Crystal & Space group & Theory & Result \\
\hline
tetragonal ZrS & P4/nmm, no. 129 & r2SCAN & D(E$_F$) 0.67 per eV per atom \\
orthorhombic ScZrCu$_{10}$ & Pmmm, no. 47 & r2SCAN & real part of the dielectric function at 633 nm -6.7; imaginary relative permittivity (2nk) at 633 nm 16 \\
monoclinic MnAs$_2$O$_7$ & P2$_1$, no. 4 & r²SCAN+U & Pugh's ductility index (B/G) 1.92; longitudinal acoustic velocity 5.27 km/s; shear wave velocity 2.92 km/s; average sound velocity 3.25 km/s; θ$_{Debye}$ 410 K; minimal lattice thermal conductivity (k$_{min}$) 1.1 W m-1 K-1 \\
hexagonal Na$_3$Sr$_3$GaP$_4$ & P6$_3$mc, no. 186 & r²SCAN+rVV10 & m$_h$* (ab plane) 1.4 m0; m$_h$* (∥ c) 0.34 m0 \\